- HfNi6Zn (P-6m2, hexagonal): GGA-PBEsol magnetization M 0.04 μB/atom
- Mg2NiCu (Fm-3m, cubic): GGA-PBEsol (remark: without LO-TO splitting) highest Γ-point phonon frequency 305 cm⁻¹
- PdNiGe (P4/nmm, tetragonal), point defect Ga_Ni, 1/8 substitution: HSE substitutional energy 2.12 eV
- FeRhNi2 (P4/mmm, tetragonal): r²SCAN+rVV10 density of states within about 0.4 eV of the Fermi energy 0.613 states/eV per atom, spin polarization P close to the Fermi level -31.35 %, highest spin moment of any atom 3.282 μ_B
- CaNi2Cu4(101) (I4/mmm, tetragonal), 11.3 Å slab: HISS density of states within about 0.2 eV of the Fermi energy 0.241 states/eV per atom
- MgGeF4 (P1, triclinic), two-dimensional structure, 1 ML: HSEsol IP 7.94 eV
- Ti5Cr3N8 (P4mm, tetragonal): PBEsol+DMFT maximum PM-phase persistent d-shell moment 2.349 μ_B, maximum short-time (τ = 0) d-shell moment 2.738 μ_B
- WMo8Pt3 (P2/m, monoclinic), point defect Pt_Mo (q = 0) (site 4 of 5), supercell size: 24 atoms, reference: pure elements: MACE-MPA-0 (machine-learned potential) defect formation energy -0.73 eV
- Mn2CoAl (F-43m, cubic), point defect Mg_Al, 1/8 substitution: r²SCAN (remark: doubtful: the run may have ended in a false, metastable or unconverged electronic or spin state) cell spin magnetic moment 63 μ_B, highest spin moment of any atom 3.666 μ_B
- Ti3Zn3N (Fd-3m, cubic): r²SCAN+D3(BJ) enthalpy of formation -0.84 eV per atom
- LiSrZnF6 (P312, trigonal), point defect Li_i (q = 0), 27 atoms per supercell: r²SCAN density of states within about 0.4 eV of the Fermi energy 0.580 states/eV per atom
- Zn3Al (I4/mmm), In substituting for Al, 1 in 8: r²SCAN density of states within about 0.4 eV of the Fermi energy 0.305 states/eV per atom
- HfTiGe2O8 (Pm), S substituting for O (site 7 of 8), 1 in 32: r²SCAN (remark: doubtful: the cells may differ in a second way, such as a distortion that only some of them made, so their differences needn't come from the stated change) substitutional energy 3.04 eV
- ScCoZn (P31m, trigonal), point defect Co_Zn (q = 0), supercell size: 27 atoms, reference: pure elements: r²SCAN (remark: doubtful) defect formation energy -0.41 eV
- InGa3Se3S (Pm), sheet, 2 layers: rVV10 cleavage energy Ecl 0.33 J/m^2
- Pd2Sn4Sb (R-3m), Cu substituting for Pd, 1 in 8: r²SCAN+rVV10 density of states within about 0.4 eV of the Fermi energy 0.430 states/eV per atom